Task: estimate the r2SCAN + SOC result for La₂OSeF₂ (R3̄m).
Answer: E_g (r2SCAN+SOC) 2.95 eV